DFT results

tetragonal Li4LaSb3O8 (I4mm)
functional: DFT (r2SCAN)
remark: doubtful: the cell and its end members may not have kept one structure
energy of mixing from LiLaO2 and LiSbO2 in the P4/nmm structure: 23.70 meV/atom

orthorhombic FePd3Cu (Cmcm)
functional: r2SCAN+rVV10
energy of formation: -0.17 eV/atom

(11-20) trigonal Ti4CP2N surface (P-3m1), thickness t = 7.8 Å
functional: DFT-PBEsol
work function: 4.04 eV

tetragonal magnesium selenate (MgSeO4) (I-4)
functional: DFT (r2SCAN)
shear modulus (Hill average): 6.71 GPa
Young's modulus (Hill average): 17.07 GPa
elastic constant C11: 27.42 GPa
elastic constant C12: -0.64 GPa
elastic constant C13: 10.21 GPa